Simulation summary

Q: What does r²SCAN+rVV10 give for TlK₄Cl₅ in Immm?
A: The band centre from the valence band top (filled shells, Cl 3p) is -1.75 eV.

Task: estimate the r²SCAN+rVV10 result for Ag₃TeSe₃Cl in R3m.
Answer: band centre from the valence band top (filled shells, Se 4p) -3.12 eV, electrons per atom (filled shells, Cl 3p) 5.7 and band centre from the valence band top (filled shells, Cl 3p) -2.91 eV